Calculated properties

| crystal | symmetry | theory | calculated Eg [eV] |
|---|---|---|---|
| Tl2MnZr2S6 | #12 | hybrid DFT (HSE06) | 1.73 |
| Rb3PbCu2F9 | P-3m1 | hybrid DFT (HSE06) | 2.61 |
| SrGaTaO5 | #15 | hybrid DFT (HSE06) | 5.25 |
| Na6Be2O5 | P42/mnm | hybrid DFT (HSE06) | 3.58 |